Computed values

Formula & Symmetry & System & Functional & Remark & Result \\
\hline
Ni$_{3}$Rh$_{2}$ & #71 & - & PBEsol & - & density of states within about 0.2 eV of the Fermi level 1.913 states/eV per atom; spin polarisation near the Fermi level -2.41 %; shear modulus (Hill average) 101.5 GPa; Young's modulus (Hill average) 263.8 GPa; largest spin moment on one atom 0.409 μB; Poisson's ratio (Hill average) 0.300 \\
Mn2Co3Al & Cmmm & - & r2SCAN & - & density of states within about 0.2 eV of the Fermi level 0.427 states/eV per atom; spin polarisation near the Fermi level 57.68 %; largest spin moment on one atom 3.007 μB \\
WNbTa$_{2}$Ge$_{2}$Si$_{6}$ & #107 & - & r²SCAN+SOC & - & volume 14.6 Å³/atom \\
ordered Hf$_{0.5}$Zr$_{0.5}$SSe & #8 & under uniaxial strain of +2% in the [010] direction & MN12-SX & - & calculated band gap 1.55 eV \\
ordered Sr$_{0.5}$Ca$_{0.5}$GeSe$_{2}$ & #10 & -2.4% equibiaxial strain in (001) & PBEsol & - & static dielectric constant 40.0 \\
PdLuSi & #194 & - & PBEsol & - & Drude plasma energy (mean over directions) 5.451 eV; Drude plasma energy (in the basal plane) 4.372 eV; Drude plasma energy (along c) 7.136 eV; resistivity times mean free path, ρλ (mean over directions) 11.24 10⁻¹⁶ Ω m²; resistivity times mean free path, ρλ (in the basal plane) 17.64 10⁻¹⁶ Ω m²; resistivity times mean free path, ρλ (along c) 6.514 10⁻¹⁶ Ω m² \\
CaMgLaAg & F-43m & - & PBEsol & - & volume 27.3 Å³/atom \\
SnIn$_{2}$Hf & #119 & - & OFR2 & - & formation energy -0.11 eV/atom \\
PbSnSeTe & #186 & - & M06-SX & - & calculated band gap 0.83 eV \\
Au$_{3}$Nb & #123 & - & mBEEF & - & volume 16.9 Å³/atom \\
ordered InCl$_{0.4}$Br$_{0.6}$ & #12 & - & r2SCAN & - & mean distance from In to its 6 nearest neighbours 3.264 Å \\
ordered Mg$_{0.2}$Cd$_{0.8}$O & #82 & under uniaxial strain of -1.5% in the [001] direction & PBEsol & without LO-TO splitting & highest zone-center phonon 506 cm-1 \\
La2PdCu & Amm2 & - & r2SCAN & without LO-TO splitting & highest zone-center phonon 121 cm-1 \\
InAlSb2 & P3m1 & +3% biaxial strain in the (11-20) plane & HSE12s & - & calculated band gap 0.49 eV \\
ordered ScIn$_{0.5}$Ga$_{0.5}$O$_{3}$ & #164 & under uniaxial strain of -1% in the [0001] direction & SG4 & - & volume 12.1 Å³/atom \\
ordered Mg$_{0.5}$Zn$_{0.5}$La & #225 & - & MACE-MPA-0 (machine-learned potential) & without LO-TO splitting & highest zone-center phonon 196 cm-1 \\